DFT results

CsRb2BiF6 [R3], neutral H interstitial, 40-atom cell by DFT-PBEsol -> maximum atomic displacement in the host lattice 2.003 angstrom
V15Ru [Pm-3m], neutral C interstitial, 32-atom cell by DFT-r2SCAN -> maximum atomic displacement in the host lattice 0.441 angstrom
Ba4MnTaO8 [Cmmm], neutral H interstitial defect (H_i), 28-site supercell by DFT-r2SCAN -> maximum atomic displacement in the host lattice 0.331 angstrom
ScZrZn2 [P4/mmm], neutral Zn-on-Zr antisite (Zn_Zr), 32-site supercell by DFT-r2SCAN -> maximum atomic displacement in the host lattice 0.114 angstrom
Zn3Al2Te6 [R3], neutral native Zn interstitial (Zn_i), 33-site supercell by DFT-r2SCAN -> maximum atomic displacement in the host lattice 0.808 angstrom
ScHf3Zn8 [P3m1], neutral C interstitial defect (C_i), 36-site supercell by DFT-r2SCAN -> maximum atomic displacement in the host lattice 0.386 angstrom
Cs2KCdF6 [C2/m], neutral native Cd interstitial (Cd_i), 30-site supercell by DFT-PBEsol -> maximum atomic displacement in the host lattice 0.615 angstrom
LaGe5 [Immm], neutral O interstitial defect (O_i), 24-site supercell by DFT-r2SCAN -> maximum atomic displacement in the host lattice 0.398 angstrom
Mo7Ag [C2/m], neutral Mo-on-Ag antisite, 32-atom cell by DFT-r2SCAN -> maximum atomic displacement in the host lattice 0.062 angstrom
La5Pb3Se [P6_3/mcm], neutral Xe interstitial defect (Xe_i), 36-site supercell by DFT-r2SCAN -> maximum atomic displacement in the host lattice 2.956 angstrom
antifluorite Mg2Ge [Fm-3m], neutral Cu interstitial, 24-atom cell by DFT-r2SCAN -> maximum atomic displacement in the host lattice 0.017 angstrom
Y2Pt5Si2 [P4/mmm], neutral Pt vacancy defect (Vac_Pt) (next to 2 Si), 36-site supercell by DFT-r2SCAN -> maximum atomic displacement in the host lattice 0.146 angstrom
MgGa2SnN4 [Pm], neutral O interstitial defect (O_i), 32-site supercell by DFT-HSE06 -> maximum atomic displacement in the host lattice 0.492 angstrom
Pd4Cu3Ga [I4/mmm], neutral C interstitial defect (C_i), 32-site supercell by DFT-r2SCAN -> maximum atomic displacement in the host lattice 0.305 angstrom
Ba8RhPt3 [R-3m], neutral O interstitial, 24-atom cell by DFT-r2SCAN -> maximum atomic displacement in the host lattice 0.534 angstrom
YSc2PtGa3Ge2 [Amm2], neutral H interstitial defect (H_i), 36-site supercell by DFT-r2SCAN -> maximum atomic displacement in the host lattice 0.098 angstrom
MgLa9Sn2 [P4/mmm], neutral La interstitial, 24-atom cell by DFT-r2SCAN -> maximum atomic displacement in the host lattice 0.372 angstrom
Fe3Co4Pt2Ni [P4mm], neutral Co vacancy defect (Vac_Co) (site 4 of 4), 40-site supercell by DFT-r2SCAN -> maximum atomic displacement in the host lattice 0.098 angstrom
HgZn7S4Te4 [P3m1], neutral Cu interstitial defect (Cu_i), 48-site supercell by DFT-r2SCAN -> maximum atomic displacement in the host lattice 2.766 angstrom
Na2SnF6 [P4_2/mnm], neutral native Na interstitial (Na_i), 36-site supercell by DFT-r2SCAN -> maximum atomic displacement in the host lattice 0.378 angstrom
SiSn [Pmm2], neutral Si vacancy defect (Vac_Si) (site 3 of 6), 24-site supercell by DFT-r2SCAN -> maximum atomic displacement in the host lattice 2.333 angstrom
Y4RuPt3 [P4/mmm], neutral Pt vacancy (site 2 of 2), 32-atom cell by DFT-r2SCAN (remark: doubtful: the cell, or its vacuum, may be too small for this result) -> maximum atomic displacement in the host lattice 0.162 angstrom
K2SiH6 [Fm-3m], neutral Si vacancy defect (Vac_Si), 36-site supercell by DFT-HSE06 -> maximum atomic displacement in the host lattice 2.289 angstrom
Ti2SbS [R3m], neutral O interstitial defect (O_i), 52-site supercell by DFT-r2SCAN -> maximum atomic displacement in the host lattice 0.140 angstrom
LiF2H [P6_3/mmc], neutral native H interstitial (H_i), 32-site supercell by DFT-r2SCAN -> maximum atomic displacement in the host lattice 0.111 angstrom
Ag5F3Br2 [C2/m], neutral native Ag interstitial (Ag_i), 30-site supercell by DFT-r2SCAN -> maximum atomic displacement in the host lattice 1.008 angstrom
Pt2BiSb [P-6m2], neutral Pt interstitial, 32-atom cell by DFT-r2SCAN -> maximum atomic displacement in the host lattice 0.143 angstrom
Rb2PdAgF6 [I4/mmm], neutral native Ag interstitial (Ag_i), 30-site supercell by DFT-PBEsol -> maximum atomic displacement in the host lattice 1.225 angstrom
Pd9AgSn2 [P4/mmm], neutral C interstitial defect (C_i), 24-site supercell by DFT-r2SCAN -> maximum atomic displacement in the host lattice 0.180 angstrom
GaAl6BN8 [F-43m], neutral native Ga interstitial (Ga_i), 32-site supercell by DFT-r2SCAN -> maximum atomic displacement in the host lattice 1.371 angstrom
Ba4Ga [I4/m], neutral Ba vacancy defect (Vac_Ba), 25-site supercell by DFT-r2SCAN -> maximum atomic displacement in the host lattice 0.848 angstrom
Zr2GaN [P6_3/mmc], neutral native Ga interstitial (Ga_i), 32-site supercell by DFT-r2SCAN -> maximum atomic displacement in the host lattice 0.888 angstrom